{"formula": "a-HfO2 (6.7 OH/nm²)", "case": "(cyclopentadienyl)tris(dimethylamido)hafnium adsorbed on a full inhibitor layer of ethanethiol (bound by EtSH + OH* → C2H5S* + H2O; 3.3 per nm²), supercell area of 1.19 nm²", "xc": "optB88-vdW//r2SCAN+rVV10", "remark": "not checked against measurements; one patch of a glass that a learned potential made", "molecular E_ads, negative for exothermic adsorption [eV]": -1.14}
{"formula": "zinc-blende GaP", "sg": "F-43m", "case": "Tc atom occupying a Ga lattice site, spin-polarized, total moment 0 μB at charge state 0 and 1 μB at charge state -1", "xc": "HISS", "remark": "from an extrapolated curve; such barriers missed their lab check, and real ones can be far lower", "classical electron trapping barrier from configuration-coordinate potential energy curves, defect charge 0 before capture [eV]": 0.28}
{"formula": "the aqueous conversion of [Co(NH3)2(OH)(H2O)3]⁺ (octahedral, quartet) to [Co(NH3)2(OH)(H2O)]⁺ (tetrahedral, quartet)", "case": "balanced by liquid water", "xc": "r2SCAN-D4/SMD//B3LYP-D4 with no outer waters", "remark": "not checked against measurements", "standard Gibbs free energy change at 25 °C [kJ/mol]": -13.4}
{"formula": "Si–O bond cleavage in Si(OH)3-OGa(OH)2(H2O) (gallium silicate cluster model) by OH⁻ in aqueous solution", "case": "3 additional explicit H₂O, etchant at 1 mol L⁻¹, associative reaction path", "xc": "ωB97M-V/SMD//B3LYP-D4", "remark": "this method missed its lab check; includes the metal's uptake of water; the metal may hold too few waters; forms with a further bridge, which can be much lower, were left out", "Gibbs free energy of the reactant complex relative to the separated reactants at 25 °C [kJ/mol]": -70.8, "ΔG‡(TS1) relative to separated reactants (Si–O formation + 2 H transfers, 25 °C) [kJ/mol]": 33.7, "Gibbs free energy of the intermediate (adduct) relative to the separated reactants at 25 °C [kJ/mol]": -23.1, "Gibbs free energy of TS2 (Si–O bond cleavage) relative to the separated reactants at 25 °C [kJ/mol]": -13.7, "relative free energy of the product complex (PC) at 25 °C, with the sum of the isolated reactants set to zero [kJ/mol]": -56.0}
{"formula": "unsupported (011) nanosheet comprising 12 cationic layers of orthorhombic Pbcn-ZrO2", "case": "clean slab, indexed to a 5.0 × 5.6 × 5.2 Å bulk cell", "xc": "r2SCAN+rVV10", "remark": "this method missed its lab check; the Pbcn crystal isn't quite a minimum; the film left that phase as it relaxed, and what it became depends on the search", "bulk-referenced out-of-plane strain between cation planes 1 and 2 (labeled from the surface, two-face average) [%]": -30.4, "bulk-referenced out-of-plane strain between cation planes 2 and 3 (labeled from the surface, two-face average) [%]": 6.8, "bulk-referenced out-of-plane strain between cation planes 3 and 4 (labeled from the surface, two-face average) [%]": -10.6, "bulk-referenced out-of-plane strain between cation planes 4 and 5 (labeled from the surface, two-face average) [%]": -5.8, "bulk-referenced out-of-plane strain between cation planes 5 and 6 (labeled from the surface, two-face average) [%]": -7.1, "bulk-referenced out-of-plane strain between cation planes 6 and 7 (labeled from the surface, two-face average) [%]": -6.5}
{"formula": "isolated P⁰–P⁰ atom pair", "case": "lowest potential curve found, separated-atom asymptote set to zero", "xc": "scalar-relativistic PBE0", "remark": "not checked against measurements", "interatomic potential energy U(r) at r = 0.125 Å [eV]": 11333.9, "interatomic potential energy U(r) at r = 0.15 Å [eV]": 8300.0, "interatomic potential energy U(r) at r = 0.2 Å [eV]": 4818.1, "interatomic potential energy U(r) at r = 0.25 Å [eV]": 3028.2, "interatomic potential energy U(r) at r = 0.3 Å [eV]": 2040.4, "interatomic potential energy U(r) at r = 0.35 Å [eV]": 1464.0}
{"formula": "low-density a-InGaZnO4 (ρ = 4.75 g/cm³)", "case": "O atom (bonded to 3 In; 2.70 Å from the defect) at interstitial H (charge +1; as a hydroxyl; nearest metals In at 2.6 Å, In at 2.6 Å, Zn at 2.8 Å, In at 2.8 Å and Zn at 3.0 Å)", "xc": "r2SCAN", "remark": "not checked against measurements; a learned potential made the glass; without the cell's charged background, about 0.2 eV higher per unit of positive charge; with the core hole its sign may differ", "initial-state oxygen 1s core-electron binding energy minus its mean value in the film without defects [eV]": -0.05, "defect-induced initial-state shift in the O 1s binding energy of the same atom [eV]": -0.08}
{"formula": "a-Al2O3 (7.2 OH/nm²)", "case": "(2,4-dimethylpentadienyl)(ethylcyclopentadienyl)ruthenium adsorbed, supercell area of 1.11 nm²", "xc": "optB88-vdW//r2SCAN+rVV10", "remark": "not checked against measurements; one patch of a glass that a learned potential made; the slab has a lower form", "molecular E_ads, negative for exothermic adsorption [eV]": -1.43}
{"formula": "p(2×2) asymmetric-dimer reconstruction of clean Si(100)", "case": "C atom (bonded to 3 H and C) of intact adsorbed acetic acid, θ = 0.85 nm⁻²", "xc": "PBEsol ΔSCF on r2SCAN+rVV10 geometries", "remark": "not checked against measurements", "chemical shift ΔE_b of the carbon 1s binding energy relative to carbon bonded to 3 hydrogen atoms and to carbon in AcOH vapour [eV]": -2.13}
{"formula": "rhombohedral AlF3", "case": "B_{F} center", "xc": "HSE06", "remark": "this charge state isn't settled", "closest boron–aluminum distance, charge state -3 [Å]": 2.04, "displacement of B from the lattice site in charge state -3 [Å]": 1.01}
{"formula": "Ag at the Σ17 (530)[001] symmetric tilt grain boundary in bcc Mo", "case": "substituting for Mo 3.0 Å from the boundary plane, one solute atom per 0.87 nm²", "xc": "r2SCAN", "remark": "this method missed its lab check", "segregation energy from substitutional solution in bulk molybdenum (negative when the solute is bound) [eV]": -0.75}
{"formula": "h-BN", "sg": "P63/mmc", "case": "(V_{B}–V_{N}) defect complex, at the measured lattice, charge 0, atom: B with 2 N at 1.44 to 1.49 Å and 1 B at 1.94 Å, 1.3 Å from the defect", "xc": "HSE06 ΔSCF on r2SCAN geometries", "remark": "such values missed their lab check, which had only other elements", "B 1s binding energy shift with respect to the pristine bulk [eV]": -0.20}
{"formula": "Cu", "sg": "Fm-3m", "case": "Ga replacing Cu at the peak of the γ-surface path for a 1/6[11-2] displacement on (111)", "xc": "r2SCAN", "remark": "not checked against measurements", "segregation energy at the site closest to the fault plane (negative = bound) [eV]": -0.051, "change in fault energy per 1% of sites, estimated for a dilute random solid solution [mJ/m²]": -2.9}
{"formula": "AlN (wurtzite), Zn content 16.7% and V content 8.33% of cation sites", "case": "zero external stress, random alloy modelled by one Al36Zn8V4N48 SQS, no domain walls", "xc": "PBEsol", "remark": "not checked against measurements; the gap is narrow, which makes responses unsure", "piezoelectric stress constant e33 [C/m2]": 1.48, "piezoelectric stress constant e31 [C/m2]": -0.52, "piezoelectric stress constant e15 [C/m2]": -0.25, "piezoelectric modulus e31,f of a laterally clamped film [C/m2]": -1.04}
{"formula": "gaseous CuH", "case": "name: copper monohydride", "xc": "ωB97X-D3(BJ)", "r(Cu-H) [Å]": 1.490}
{"formula": "isolated Li⁰–N⁰ atom pair", "case": "lowest potential curve found, separated-atom asymptote set to zero", "xc": "scalar-relativistic r2SCAN", "remark": "not checked against measurements", "interatomic potential energy U(r) at r = 0.6 Å [eV]": 35.65, "interatomic potential energy U(r) at r = 0.7 Å [eV]": 22.86, "interatomic potential energy U(r) at r = 0.8 Å [eV]": 15.42, "interatomic potential energy U(r) at r = 0.9 Å [eV]": 10.50, "interatomic potential energy U(r) at r = 1 Å [eV]": 7.089, "interatomic potential energy U(r) at r = 1.1 Å [eV]": 4.492}
{"formula": "a-Si3N4 with 4.3 NH2/nm² and 4.3 NH/nm²", "case": "(dimethylamino)dimethyl(octyl)silane adsorbed, supercell area of 2.33 nm²", "xc": "ωB97M-V//r2SCAN+rVV10", "remark": "not checked against measurements; one patch of a glass that a learned potential made; the slab has a lower form", "molecular E_ads, negative for exothermic adsorption [eV]": -1.22}
{"formula": "amorphous SiO2 with a surface OH density of 4.1 nm⁻²", "case": "band of the antisymmetric Si-O stretch of O bonded to two Si (one mode per cell) at the reacting site after the step O-H* + Si(nPr)(OMe)3 → O-Si(nPr)(OMe)2* + MeOH, simulation cell of 1.5 nm²", "xc": "PBEsol", "remark": "one small patch, and a learned potential made the glass; the product may have lower forms", "d_avg of the bonds involved in the stretching mode [Å]": 1.623}
{"formula": "Ti8C5", "sg": "R-3m", "case": "at the r2SCAN equilibrium geometry", "xc": "HSE06", "average Fermi velocity [×10⁵ m/s]": 3.41}
{"formula": "gaseous cyclo[C(CH3)(SiI3)CHCHCHCH]", "xc": "PBE0-D3(BJ)", "longest Si-I bond length [Å]": 2.45}
{"formula": "bare CoSi2(111), ending in a Si-Co-Si trilayer", "case": "C atom (in C8H21N2Si; bonded to 3 C and N; C-C 1.52 to 1.53 Å, C-N 1.52 Å) of reacted SiH2(NHtBu)2 (split into C8H21N2Si (on Co and Si) and H (on Co and Si)), coverage 0.91 per nm²", "xc": "r2SCAN on r2SCAN+rVV10 geometries", "remark": "other products may be lower", "Bader charge on C in the ground state [e]": 0.33, "Bader atomic charge q(C) in the core-hole final state, hole charge counted [e]": -0.74, "screening electrons gained by the adsorbate with the core hole (Bader count, which overstates charge transfer)": 0.47}
{"formula": "polar orthorhombic (Pca21) Hf0.5Zr0.5O2 with Ca on 3.12% of the cation sites and compensating vacancies on 1.56% of the O sites", "case": "(111) film at 0% biaxial strain, one quasi-random Zr16Hf15CaO63 cell, uniform polarization reversal through the tetragonal structure", "xc": "HSE06 on r2SCAN+rVV10 geometries", "remark": "not checked against measurements", "activation barrier for ferroelectric switching [meV per formula unit]": 47.5}
{"formula": "gaseous GeMe(NH2)3", "case": "name: triamino(methyl)germane", "xc": "ωB97M-V without VV10//ωB97X-D3(BJ)", "remark": "not checked against measurements", "average static electronic dipole polarizability [Å^3]": 10.5}
{"formula": "Ge", "sg": "Fd-3m", "case": "interstitial iron at an extrinsic stacking fault (ESF) on the (111) plane, charge state 0", "xc": "r2SCAN (VASP)", "magnetic moment of Fe (on the lowest site in or beside the fault) [μB]": 1.96, "local magnetic moment on Fe in the bulk-like region away from the fault [Bohr magnetons]": 2.24}
{"formula": "amorphous InZnO_x (In/Zn = 1/2)", "case": "O atom (bonded to 3 In and 1 Zn at 1.99 to 2.17 Å), quenched structure 1, no defects", "xc": "r2SCAN", "remark": "such values missed their lab check; a learned potential made the glass", "¹⁷O QCC (C_Q) [MHz]": 2.17, "asymmetry parameter η of the electric field gradient tensor": 0.79}
{"formula": "hydrogenated amorphous SiCN with 39 atomic percent hydrogen (simulated as Si36N22C28H54)", "case": "one H2O molecule, at the minimum-energy site of one simulation cell, centre 2.17 Å from the closest atom of the guest-free glass, closest contact H···N = 1.88 Å", "xc": "r2SCAN+rVV10", "remark": "not checked against measurements; the glass is a bond-switching model; for the intact gas, which may also react with the glass", "insertion energy (from the gas phase, negative when bound) [eV]": -0.74, "zero-point correction to the dissolution energy [eV]": 0.08}
{"formula": "near-interface Ga dangling bond backed by three N, HfO2 on GaN(0001)", "case": "at a depth of 0.7 Å in GaN, measured from interface 1 between its Ga face (0001) and HfO2", "xc": "r2SCAN", "remark": "one site in one model; shallow levels aren't counted", "energetically favoured charge state with E_F at the top of the GaN valence band [e]": 1, "stable charge state at the CBM of GaN [e]": 0.00}
{"formula": "wurtzite AlN", "sg": "P63mc", "case": "O on N's site, charge -1, O relaxed off the site, no free-carrier scattering, 1e20 defects/cm³, averaged over directions", "xc": "r2SCAN + T-matrix and Boltzmann transport", "remark": "this method missed its lab check on dopants that give free carriers", "LTC at 300 K with the defect modelled solely by its mass difference ΔM [W/(m·K)]": 344}
{"formula": "GaN (wurtzite), Zn content 8.33% and Hf content 8.33% of cation sites", "case": "(0001) thin film under -2% biaxial strain, one quasirandom Ga40Zn4Hf4N48 supercell", "xc": "LDA", "remark": "not checked against measurements", "unit-cell edge length a [Å]": 3.129, "unit-cell edge c [Å]": 5.223}
{"formula": "brookite TiO2 with 4 In for Ti and 2 O vacancies in 8 formula units", "case": "lowest-energy config. found, stress σ = 0", "xc": "LDA", "remark": "the same calculation in r2SCAN+rVV10 missed its lab check; the rutile cell is probably only metastable; the brookite cell is probably only metastable; the brookite cell is partly reconstructed; these methods wrongly put other TiO2 phases below rutile; the brookite cell's phonons weren't tested", "energy difference ΔE relative to the rutile structure [meV per formula unit]": -163.1}
{"formula": "bare NiSi(010), in the setting Pnma, whose b is the shortest axis", "case": "surface Ni atom (bonded to H and 4 Si, and to Si of the adsorbate; 0.2 Å above the adsorbate-free surface's top heavy atom) beside intact adsorbed SiH2(NMe2)2, coverage 0.89 per nm²", "xc": "r2SCAN ΔSCF on r2SCAN+rVV10 geometries", "remark": "its lab check passed, but had no case like this; the thin slab distorts; the surface is metastable, as it has a lower form; its calibration, in a metal, may not carry over", "nickel 2p3/2 electron binding energy below the Fermi level after calibration against a single experimental peak [eV]": 853.71}
{"formula": "H_i in a-In-Ga-Zn-O (In:Ga:Zn = 3:1:1)", "case": "site average", "xc": "DD-PBE0", "remark": "a learned potential made the glass; not checked against measurements; only 6 of 32 sites gave a value; a larger cell would probably lower r2SCAN's barrier at most sites", "ΔE‡ of the lowest-barrier hop from H on metal to hydroxyl, defect charge -1 [eV]": 0.79}